{"compound": "SiC (carborundum)", "space_group": "P63mc", "system": "(3,3) stacking fault on (0001), 4H polytype, Zhdanov symbol read towards the Si-terminated face, fault-fault separation of 55 Å", "method": "TASK on r2SCAN geometries", "remark": "not checked against measurements", "computed band gap narrowing [eV]": 0.267, "valence band edge relative to the perfect crystal's [eV]": 0.017, "conduction band edge relative to the perfect crystal's [eV]": -0.250}